Computed values

According to r2SCAN+D4, Bi4S3Se2Te (P2/m) (remark: doubtful: it includes the strain energy of another functional's geometry) has an enthalpy of mixing ΔH_mix from the P2/m end members Bi2Te2Se and Bi2S2Se of 45.29 meV atom⁻¹.